Calculated properties

Within rev-vdW-DF2 on r2SCAN+rVV10 geometries, one Ar atom on free-standing graphene with a single C vacancy (remark: r2SCAN+rVV10 missed its lab check on the few such cases measured) is found to have an adsorption energy E_ads in the physisorbed state (negative when bound) of -0.092 eV.
A Zn atom (neighbours O at 1.82, 1.91, 1.99 and 2.25 Å; nearest metal Zn at 2.88 Å; 2.77 Å from the defect) at interstitial H (charge +1; as a hydroxyl; nearest metals Zn at 2.6 Å, In at 2.7 Å, Zn at 2.8 Å, In at 2.9 Å and In at 3.2 Å) in a-InZnO (In:Zn = 5:1) was studied in r2SCAN ΔSCF (remark: not checked against measurements; a learned potential made the glass; without the cell's charged background, about 0.2 eV higher per unit of positive charge), where its Zn 2p core-level binding energy shift relative to the Zn average in the defect-free film equals 0.57 eV.
CH3CH(CH3)CH3* on Al/Co-terminated CoAl(110) was studied in rev-vdW-DF2, where its C-C bond length of the adsorbed species equals 1.52 Å and its C-H bond length of the adsorbed species equals 1.14 Å.
Si on Ru's site in B2 RuAl in Pm-3m was studied in PBEsol (remark: not checked against measurements), where its change in defect formation energy at -1.5% volumetric strain under hydrostatic deformation equals 27 meV, its change in defect formation energy at +1.5% volumetric strain under hydrostatic deformation equals -30 meV, its ΔEf at -2% biaxial strain in the (001) plane equals -14 meV, its ΔEf at +2% biaxial strain in the (001) plane equals -88 meV, its change in defect formation energy at -1% strain under uniaxial stress along [100] equals 1 meV and its change in defect formation energy at +1% strain under uniaxial stress along [100] equals -12 meV.
Within r2SCAN, an O atom (bonded to 2 Ga and 1 Zn; 3.20 Å from the defect) at an O vacancy (charge 0; the missing O was bonded to 1 Ga and 2 Zn; nearest metals Ga at 1.4 Å, Zn at 1.8 Å, Zn at 1.9 Å, Ga at 2.9 Å and Ga at 3.0 Å) in amorphous InGaZnO4 quenched at 3 K/ps (remark: not checked against measurements; a learned potential made the glass; with the core hole its sign may differ) is found to have an initial-state O 1s core-level binding energy shift relative to the O average in the defect-free film of 0.06 eV and an initial-state ΔBE(O 1s) vs. the same atom without the defect of -0.32 eV.
Within optB88-vdW//rev-vdW-DF2, Ru(PF2)2(PF3)2* → Ru(PF2)(PF3)2* + PF2* on Ru(0001) (remark: this method puts whole depositions too far uphill) is found to have a reaction energy for separately adsorbed reactants and products of 0.15 eV.
Within dielectric-dependent range-separated hybrid r2SCAN, Mo on Te's site beside a vacancy of Te across the layer in free-standing monolayer 2H-MoTe2 is found to have a preferred charge state when the Fermi level lies at the middle of the band gap of 0.00 e, a stable charge state, max. of 1 e and a stable charge state, min. of -2 e.
Pb on Ge's site in zinc-blende GeSi in F-43m (ordered model, neutral) was studied in r2SCAN + T-matrix and Boltzmann transport (remark: this method missed its lab check; the real, disordered material conducts heat much less well), where its defect concentration giving ΔκL/κL,0 = −10% at 300 K equals 8.7e+17 cm^-3 and its defect concentration giving ΔκL/κL,0 = −50% at 300 K equals 3.1e+19 cm^-3.